Calculations on interstitial Ta next to a vacancy of Co in CoSi2 in Fm-3m (in a hole beside the vacant site) with DFT (r2SCAN) (remark: not checked against measurements; probably only metastable against splitting into two defects) yield a formation energy relative to that of off-center Ta on Co's site of -0.46 eV, a ΔE_f relative to the most stable Ta site (Co-rich limit set by E_f = 0 for a native defect) of 1.59 eV, a ΔE_f relative to the most stable Ta site (Si-rich limit set by E_f = 0 for a native defect) of 0.65 eV and an E_f − E_f,min for Ta sites at mid-range chemical potentials of 1.12 eV.